First-principles data

1. a-SiO2 terminated by OH at an areal density of 4.1 nm⁻², band of the bend of OH bonded to Si (mixed with the Si-O stretch of OH bonded to Si; the lower in wavenumber of 2 such; 2 modes per cell) at the reacting site after the step O-H* + SiMe3Cl → O-SiMe3* + HCl, cell area 1.5 nm²: rev-vdW-DF2 (remark: not checked against measurements; one small patch, and a learned potential made the glass; the product may have lower forms) infrared intensity (per cell, field normal to the surface) 7.0 km/mol